DFT results

Q: What does DFT (r2SCAN) give for H_i near the a-SiO$_{2}$/a-InGaZnO$_{4}$ interface (4.0 Å inside a-InGaZnO$_{4}$ from interface 2, coordinated by 1 O (q = +1) or 1 Ga (q = -1)) (remark: one site in one model; shallow levels aren't counted; its depth differs with its charge)?
A: The stable charge state across the a-InGaZnO$_{4}$ band gap is 1 e.

Q: What does TASK give for V_O near the a-Al$_{2}$O$_{3}$/a-InGaZnO$_{4}$ interface (d = 5.1 Å from interface 1 into a-Al$_{2}$O$_{3}$, local coordination 4 × Al) (remark: one site in one model; shallow levels aren't counted; a nearby site is lower; a lower state of another sort isn't counted; a lower structure may be missing)?
A: The stable charge state across the a-InGaZnO$_{4}$ band gap is 2 e.

Q: What does DFT (r2SCAN) give for Al on Ga's site near the interface of amorphous HfO2 on amorphous InGaZnO4 (6.4 Å into the amorphous InGaZnO4 from interface 1) (remark: one site in one model; shallow levels aren't counted)?
A: The stable charge state across the a-InGaZnO$_{4}$ band gap is 0.00 e.